Simulation summary

V4Au5 (No. 139)
functional: PBE
V/N: 16 Å³/atom